formula & system & method & remark & ⁶⁷Zn quadrupole coupling C_Q (eQV_zz/h) [MHz] & EFG asymmetry parameter η \\
\hline
amorphous InGaZnO4 of low density (5.53 g/cm³) & Zn atom (neighbours O at 1.90, 1.96, 1.98 and 2.05 Å; nearest metal Zn at 3.07 Å; 2.46 Å from the defect) at interstitial H (charge +1; as a hydroxyl; nearest metals Zn at 2.5 Å, Zn at 2.5 Å, In at 2.8 Å, Zn at 3.4 Å and In at 3.5 Å) & HSE06 on r²SCAN geometries & such values missed their lab check; a learned potential made the glass & -19.5 & 0.18 \\